Calculated properties

When an F atom (bonded to S, and to Zr of the surface) of intact adsorbed SF6 on bare monoclinic ZrO2(-111) (coverage 0.75 per nm²) is calculated with r2SCAN on r2SCAN+rVV10 geometries, the Bader charge on F in the ground state is -0.69 e.

We ran DFT-r2SCAN on cleavage through a sheet of interstitial F in the (100) plane of Mo [Im-3m] (2.52 F per nm² or 1 per 4 primitive cells of the plane, neutral cell, cut between atomic planes 1.58 Å apart, with F on the relaxed surface after cleaving) (remark: r2SCAN probably overstates the clean faces' magnetism) and found that its F Bader charge is -0.74 e, its nearest F–Mo separation is 2.137 Å and its F height above the topmost host atom is 1.69 Å.

We ran r2SCAN on r2SCAN+rVV10 geometries on an F atom (in F5Mo; bonded to Mo; F-Mo 1.84 Å; one of 3 alike) of reacted MoF6 (split into F5Mo (on O and Y) and F (on Y)) on adsorbate-free Y2O3(111) in the bixbyite structure (surface coverage 0.52 nm⁻²) (remark: other products may be lower) and found that its Bader charge on F in the ground state is -0.56 e and its full span of initial-state F 1s XPS shifts within the set of like atoms (highest − lowest) is 0.42 eV.

When an F atom (in F4W; bonded to W; one of 4 alike) of reacted WF6 (split into F4W (on N) and 2 × F (on Si)) on bare β-Si3N4(10-10) (coverage 0.76 per nm²) is calculated with r2SCAN on r2SCAN+rVV10 geometries (remark: other products may be lower), the Bader charge on F in the ground state is -0.60 e and the full span of initial-state F 1s XPS shifts within the set of like atoms (highest − lowest) is 0.06 eV.